Computed values

DFT (r2SCAN) gives the (114) surface of TaW2Mo [Immm] a specific surface energy of 3.56 J m⁻². r2SCAN+rVV10 gives Mg2Sc4Te7Se [R3m] (no spin) a volume per atom of 30.4 Å^3/atom.